First-principles data

Crystal, Case, Theory, Remark, Result
bare Ru(0001), "surface Ru atom (bonded to H and 9 Ru; level with the adsorbate-free surface's top heavy atom; one of 3 alike) beside reacted HBr (split into Br (on Ru) and H (on Ru)), coverage 0.99 per nm²", RPBE ΔSCF on r²SCAN+rVV10 geometries, other products may be lower, "core-level Ru 3d5/2 binding energy (from the Fermi level, calibrated to one measured line) 279.69 eV; core-level Ru 3d5/2 binding-energy shift (relative to the substrate's own line) -0.30 eV"
bare RuAl(110), "surface Ru atom (bonded to 6 Al and 4 Ru, and to Cl of the adsorbate; level with the adsorbate-free surface's top heavy atom; one of 2 alike) beside reacted ClF3 (split into Cl (on Al and Ru), F (on Al and Ru) and 2 × F (on Al)), coverage 1.00 per nm²", RPBE ΔSCF on r²SCAN+rVV10 geometries, "its lab check passed, but had no case like this; its calibration, in a metal, may not carry over; other products may be lower", "core-level Ru 3d5/2 binding energy (from the Fermi level, calibrated to one measured line) 278.58 eV"